DFT results

Task: estimate the PET-OMat-S (machine-learned potential) result for La2PtNiZn4 [Amm2].
Answer: shear modulus (Hill average) 21.88 GPa, Young's modulus (Hill average) 59.42 GPa, Poisson's ratio (Hill average) 0.358, longitudinal speed of sound in a polycrystal 3.445 km/s, transverse speed of sound in a polycrystal 1.620 km/s and elastic Debye temperature 200.9 K